Computed values

PBE gives PbSiGeC (I2₁2₁2₁) (remark: doubtful: it includes the strain energy of another functional's geometry) a PbSiGe₂–PbSiC₂ mixing energy (P4̄m2 endmembers as reference) of 114.2 meV per atom.